According to one-shot HSE06 on r2SCAN+rVV10 orbitals and geometries, an unsupported (001) slab of rutile TiO2 (space group P42/mnm) containing 7 cation layers (bare surfaces) (remark: not checked against measurements; one-shot gaps come out too wide in this compound; the k-mesh can miss a band edge) has a depth of the conduction band minimum below the vacuum level, averaged over both faces of 3.05 eV and a calculated band gap (counting any surface states) of 3.76 eV.

According to HSE06 on r2SCAN+rVV10 geometries, a free-standing (110) film of 8 cation layers cut from polar orthorhombic (Pca21) ZrO2 (polar axis c, in-plane lattice relaxed, with areas as cut, bare) (remark: not checked against measurements; the k-mesh can miss a band edge) has a mean electron affinity χ of the two faces, referenced to the bulk conduction band minimum of 1.35 eV.

According to one-shot HSE06 on r2SCAN+rVV10 orbitals and geometries, an isolated slab with 6 metal-atom layers built from bulk ferroelectric Pca21 Hf0.5Zr0.5O2 in the (111) orientation (c is the polar axis, cation planes alternate between Hf and Zr, added ion pairs (H⁺ on the negative surface, OH⁻ on the positive), 2 per 1×2 cell of 91 Å²) (remark: not checked against measurements; sensitive to the arrangement of H; the k-mesh can miss a band edge) has an electron affinity χ of the positively poled surface, referenced to the bulk conduction band minimum of 1.99 eV and an electron affinity E_vac − EC (bulk EC, surface with negative bound polarization charge) of 1.35 eV.

At the HSE06 on r2SCAN+rVV10 geometries level, an isolated slab with 3 metal-atom layers built from bulk ferroelectric Pca21 HfO2 in the (111) orientation (polar axis [001], coverage of 4 H2O per 45 Å² on each face, with 1 H⁺ per 45 Å² shifted from the positive face to the negative face) (remark: not checked against measurements; some molecules are loosely bound and turn easily; sensitive to the arrangement of H; the k-mesh can miss a band edge) shows an electron affinity χ of the positively poled surface, referenced to the bulk conduction band minimum of 0.82 eV and an electron affinity E_vac − EC (bulk EC, surface with negative bound polarization charge) of -0.10 eV.

According to one-shot HSE06 on r2SCAN+rVV10 orbitals and geometries, a substrate-free film of 10 cation planes cut parallel to (110) from a halite-type MgO crystal (Fm-3m) (pristine surfaces, 2D lattice optimized, areas of the initial as-cut cell) (remark: not checked against measurements; the k-mesh can miss a band edge) has a mean electron affinity χ of the two faces, referenced to the bulk conduction band minimum of -0.03 eV.

According to r2SCAN+rVV10, a substrate-free film with 6 layers of cations cut parallel to (100) from a theta-phase Al2O3 crystal (C2/m) (indexed on a 11.8 × 2.9 × 5.6 Å cell, 2×1 cell, with 1 × (O replaced by 2 F) on each face per 33 Å² cell) (remark: not checked against measurements; the k-mesh can miss a band edge) has a mean electron affinity χ of the two faces, referenced to the bulk conduction band minimum of 3.84 eV.